Simulation summary

1. oxidation of the Si-Si bond of SiF2-Si by H2O2 with HF in water, on an edge of a ten-atom silicon cage capped with H as on a (100) face (cluster model), +3 explicit H2O, [preassociated etchant] = 1 M, stepwise oxidation: LC-ωPBE-D3(BJ)/SMD//B3LYP-D4 (remark: this method missed its lab check; the change with temperature is unreliable) log10 of the Eyring rate per bond in s⁻¹ (80 °C, 1 mol/L of preassociated etchant) 0.5
2. HfZrO4 (Pc), Ti-for-Hf substitution (Ti_Hf), overall spin moment 2 μB when the defect charge is +2, 1 μB when it is +1: DD-r2SCAN (remark: the same atoms are lower as another defect; the host also self-traps holes; from an extrapolated curve; such barriers missed their lab check, and real ones can be far lower) classical capture barrier from the configuration-coordinate curves (hole capture at charge +1) 0.05 eV, Marcus capture barrier (hole capture at charge +1) 0.05 eV